First-principles data

| Crystal | Symmetry | System | experiment | Functional | BSE refractive index at 589 nm |
|---|---|---|---|---|---|
| HLiLu₂O₃ | Immm, #71 | - | - | HSE06+BSE | 2.254 |
| 8H-silicon carbide | - | +3% [1-100] uniaxial strain | unstrained SiC (α, P63mc): refractive index 2.63 | HSE06+BSE | 2.744 |
| PH₄Br (phosphonium bromide) | P4/nmm, #129 | shear strain of +3% between the [100] and [001] directions | - | HSE06+BSE | 2.203 |
| Al₃GaN₄ | P3m1, #156 | - | - | G0W0+BSE | 2.180 |
| normal spinel Mg2SnO4 | Fd-3m | - | - | HSE06+BSE | 1.992 |
| Ba₂Br₃I | P-4m2, #115 | - | - | HSE06+BSE | 2.055 |
| Br₄InNa₂Tl | P2/m, #10 | -1.5% [100] uniaxial strain | - | HSE06+BSE | 2.312 |
| rhombohedral lanthanum aluminate | R-3c, #167 | - | refractive index 2 (single crystal, at 611 nm) | G0W0+BSE | 2.117 |